Calculated properties

Formula	System	Functional	Remark	N character at the bottom of the conduction band [%]	Conduction band edge spin splitting (minority minus majority) [eV]
N-substituted Si3Ge (P-4m2, 0.521% of Si atoms replaced, dopant density 1.9×10²⁰ cm⁻³)	ordered alloy, periodic array of neutral dopants, site beside 4 Si, at the undoped r2SCAN lattice, site symmetry m, no spin-orbit coupling	DFT-r2SCAN	not checked against measurements	0.0	0.003
4H-SiC (P63mc) with N on 0.781% of the Si sites (3.8×10²⁰ cm⁻³)	periodic array of neutral dopants, site beside 4 C (quasi-cubic), at the undoped r2SCAN lattice, site symmetry m, no spin-orbit coupling	TASK on r²SCAN geometries	not checked against measurements; another form is close in energy, and other methods may prefer it	1.2	0.012